First-principles data

Within r2SCAN, Sr2PtTiO6 [P21/c] is found to have a density of 7.06 g/cm³, an energy above competing phases of 0 meV/atom and a cohesive energy of 5.67 eV/atom.
Zn(OH)F [Pnma] was studied in r²SCAN+rVV10, where its density equals 4.59 g/cm³, its energy above competing phases equals 28 meV/atom and its cohesive energy equals 3.76 eV/atom.
As$_{2}$LiNaSrZn [P3m1] was studied in r²SCAN+rVV10, where its density equals 4.48 g/cm³, its energy above competing phases equals 0 meV/atom and its cohesive energy equals 2.96 eV/atom.
Ti5AlGeSi8 [I41/a] was studied in r2SCAN, where its density equals 4.31 g/cm³, its energy above competing phases equals 23 meV/atom, its cohesive energy equals 5.08 eV/atom and its states at Fermi level equals 0.21 per eV per atom.
HfO$_{9}$PtSr$_{3}$Ti [P2$_{1}$/c] was studied in r2SCAN, where its density equals 7.27 g/cm³, its energy above competing phases equals 4 meV/atom and its cohesive energy equals 6.13 eV/atom.
Within r²SCAN+rVV10, AlAs$_{2}$Cs$_{6}$Li$_{5}$Se$_{2}$Te$_{2}$ [Ibam] is found to have a density of 4.31 g/cm³, an energy above competing phases of 15 meV/atom and a cohesive energy of 2.98 eV/atom.
monoclinic InS$_{2}$Tl was studied in r²SCAN+rVV10, where its density equals 5.90 g/cm³, its energy above competing phases equals 35 meV/atom and its cohesive energy equals 3.47 eV/atom.
Within r²SCAN+rVV10, intermetallic Ni$_{2}$GaSn [P2$_{1}$] is found to have a density of 9.12 g/cm³, an energy above competing phases of 144 meV/atom, a cohesive energy of 4.27 eV/atom and a states at Fermi level of 0.43 per eV per atom.
Within r2SCAN, intermetallic ScNi$_{5}$ [F$\bar{4}$3m] is found to have a density of 7.69 g/cm³, an energy above competing phases of 41 meV/atom, a cohesive energy of 4.78 eV/atom and a states at Fermi level of 1.06 per eV per atom.
BaNb2O4 [Cmm2] was studied in r2SCAN, where its density equals 6.42 g/cm³, its energy above competing phases equals 45 meV/atom and its cohesive energy equals 6.60 eV/atom.
Sr2TaO4 [I4/mmm] was studied in r2SCAN, where its density equals 6.85 g/cm³, its energy above competing phases equals 88 meV/atom, its cohesive energy equals 6.34 eV/atom and its states at Fermi level equals 0.26 per eV per atom.
In the lab, Ba2TiO4 (P21/c) shows a density of 5.3 g/cm³ (pycnometric). Ba2TiO4 [P21/c] was studied in r²SCAN+U, where its density equals 5.14 g/cm³ and its energy above competing phases equals -14 meV/atom.